Computed values

Crystal & System & Theory & Remark & Position of the band's lowest-lying mode in the harmonic approximation [1/cm] & Highest harmonic normal-mode frequency within the band [1/cm] \\
\hline
otherwise H-terminated Si(110) & band of the antisymmetric deformation of SiH3 bonded to Si (2 modes per cell) at the reacting site after the step SiH3Cl(g) → SiH3* + Cl* (at two bonded surface atoms (bare Si and bare Si)), cell area 1.3 nm² & r2SCAN+rVV10 & the product may have lower forms & 934 & 942 \\